Compound & Symmetry & System & measured & Method & Remark & Result \\
\hline
ordered In1.75Ga0.25O3 & No. 15 & - & - & r2SCAN & - & NN Ga–O separation 2.01 Å; NN In–O separation 2.11 Å \\
cubic yttrium oxide & - & Zn on the Y site (ZnY) & - & PBE0 & - & charge-state transition level (0/−1) referenced to the VBM 1.46 eV \\
α-quartz silica & No. 154 & (0001) slab, terminated by O over Si, from the bulk band edges & SiO2 (phase not stated): electron affinity 0.9 eV & r2SCAN & - & electron affinity 3.88 eV \\
ordered Mg0.5Zn0.5Se & No. 31 & (100) slab, terminated by MgZnSe2 over MgZnSe2 & - & r2SCAN+rVV10 & - & average surface stress (f_xx + f_yy)/2 (positive in tension) 0.3 N/m \\
Ti2Ni2GaSb & No. 122 & Te on the Sb site (TeSb) & - & r2SCAN with HSE06 band edges & further charges may be stable & charge-state transition level (+1/0) referenced to the VBM 0.70 eV; charge-state transition level (+1/0) under the CBM 0.02 eV \\
monoclinic bismuth scandate & - & (111) slab, terminated by a half-occupied layer of O over Bi & - & r2SCAN & - & Δz of surface O (positive away from the slab center) -0.09 Å \\
Cu2MgSiS4 & No. 121 & (103) slab, terminated by S over Si, from the bulk band edges & - & HSE06 & - & ionization potential 6.14 eV \\
Nb2Rh2GaSb & No. 122 & (001) slab, terminated by Nb2GaSb over 2 Rh, from the bulk band edges & - & r2SCAN & - & electron affinity 4.02 eV \\